compound, symmetry, case, method, strain-induced change in total energy [meV/atom], applied uniaxial stress (σ > 0 for tension) [GPa]
cubic CsHgCl3, Pm-3m, +1.5% uniaxial strain along [110], MACE-MPA-0 (machine-learned potential), 0.638, 0.430